Ga3Al2P4As (Imm2), (100) surface, 7.9 Å film; GGA-PBE; electron affinity χ: 4.1 eV
LiH (Fm-3m), (110) surface, 11.4 Å film; DFT-LDA; electron affinity χ: 1.7 eV
Ba2PtH6(110) (Cmce), 5.4-Å-thick slab; AM05; electron affinity χ: 1.2 eV
monoclinic ZrO2(001), 5.2-Å-thick slab; HSE06@PBE; electron affinity χ: 2.4 eV; vs measured: ZrO2 (phase not stated): electron affinity = 2.4 eV
CdTe(110), 11.5-Å-thick slab; HSE06@PBE; electron affinity χ: 3.6 eV; vs measured: CdTe (cubic, F-43m): electron affinity = 4.28 eV
HfZrS2Se2 (P2/m), sheet, 2 layers; PBE+D3(BJ); electron affinity χ: 5.3 eV
ordered In0.8Ga0.2Sb(100) (Imm2), 6.8-Å-thick slab; GGA-PBEsol; electron affinity χ: 4.5 eV
BiSbSeTe2 (R3m), sheet, 1 monolayer; PBE+D3 (remark: doubtful); electron affinity χ: 4.4 eV
Al2NP(11-20) (R3m), 5.2-Å-thick slab; GGA-PBEsol; electron affinity χ: 4.4 eV
ZnO, (100) film, roughly 11 Å in thickness, outermost Zn sites occupied by Mg; HSEsol; electron affinity χ: 3.4 eV
AgCrS2(11-20) (R3m), 6.9-Å-thick slab; GGA-PBEsol; electron affinity χ: 4.7 eV
Pb2Sn4Se3Te3(110) (P2/m), 11.3-Å-thick slab; GGA-PBE; electron affinity χ: 4.3 eV
LaSi2NbO8(100) (I-4m2), 6.9-Å-thick slab; r²SCAN; electron affinity χ: 4.6 eV
MgHfN2(110) (I-42d), 3.4-Å-thick slab; GGA-PBE; electron affinity χ: 2.7 eV
ordered Sn0.5Ge0.25Si0.25(11-20) (R3m), d_slab = 6.3 Å, hydrogen termination; DFT-LDA; electron affinity χ: 3.8 eV
α-cristobalite SiO2(001), 7.1-Å-thick slab; PBE0@PBE; electron affinity χ: 3.7 eV; vs measured: SiO2 (phase not stated): electron affinity = 0.9 eV